CCCHCC adsorbed on Al/Co-terminated CoAl(110) precovered with 14.3 Al per nm², 0.91 nm² cell | r²SCAN+rVV10//rev-vdW-DF2 (remark: the same calculation in rev-vdW-DF2 missed its lab check on clean surfaces; the surface itself rearranges; the slab's lower magnetic state isn't used) | formation energy with CH₄(g) and H₂(g) as reference states: 8.98 eV | ΔΔE_ads vs. clean surface (positive = weaker binding): 1.50 eV